DFT results

According to DFT (r2SCAN), lonsdaleite-type Sn has a crystal density of 5.577 g/cm³, an average nearest-neighbor distance ⟨dNN⟩ of 2.839 Å, an a-axis length of 4.628 Å, a cell length c of 7.622 Å and an average of the 4 shortest interatomic distances from the Sn site of 2.842 Å. In experiments on Sn (β, I41/amd), the density is 7298.4 kg/m³, or 7.2984 g/cm³ (288 K).
At the DFT (PBEsol) level, hexagonal La₃CuSnSe₇ (P6₃) (under biaxial strain of +1% in the (0001) plane) shows a volume of 26 Å3/atom.
According to DFT (LDA), Li3LaAs2 (P-3m1) has a volume of 18 Å3/atom.
At the DFT (LDA) level, NaScS2 (R-3m) (-3% uniaxial strain along [11-20]) shows a calculated energy gap of 1.2 eV.
At the DFT (r2SCAN) level, a sheet of HfSSe (remark: doubtful) shows a VBM depth below vacuum of 6.9 eV.
At the MS1 level, In5Al2N3As4 (R3m) shows a density of states within about 0.4 eV of the Fermi energy of 0.073 states/eV per atom.
At the DFT (r2SCAN) level, tetragonal Ti₄CoCu (P4/mmm) shows a formation energy of -0.2 eV per atom.
According to MN15-L, C16H6N4O4 (P21) has a calculated smallest direct gap of 1.649 eV.
According to DFT (r2SCAN), trigonal Pb₃HfTiMnO₉ (P3m1) has a magnetic moment per atom of 0.2 Bohr magnetons per atom.
According to SevenNet-0 (machine-learned potential), orthorhombic PdNiCuIn (Pmmm) has a bulk modulus K of 140 GPa.
According to DFT (PBEsol), In5AlP2As4 (P4mm) (+2% uniaxial strain along [110]) has a volume of 22 Å3/atom.
At the hybrid DFT (HSE06) level, tetragonal SrCaSn₂O₆ (P4/mmm) (lattice parameters set to BaCaSn₂O₆ values) shows a calculated smallest direct gap of 3.103 eV.
At the DFT (LDA) level, rhombohedral Ti₃Cu₂AgS₈ (R3̄m) shows a density of states within about 0.4 eV of the Fermi energy of 0.420 states/eV per atom.
According to r2SCAN+rVV10, tetragonal TaPd₅Zn₄ (P4/mmm) has a density of states within about 0.2 eV of the Fermi energy of 0.313 states/eV per atom.
At the PET-OMat-S (machine-learned potential) level, tetragonal MgBeGe₂P₄ (I4̄) (remark: without LO-TO splitting) shows a highest Γ-point phonon frequency of 520 1/cm.
At the DFT (PBEsol) level, cubic SrIn₃ (Pm3̄m) shows a crystal density of 6.626 g/cm³, an average nearest-neighbor distance ⟨dNN⟩ of 3.370 Å, an a-axis length of 4.766 Å and an average of the 12 shortest interatomic distances from the Sr site of 3.370 Å.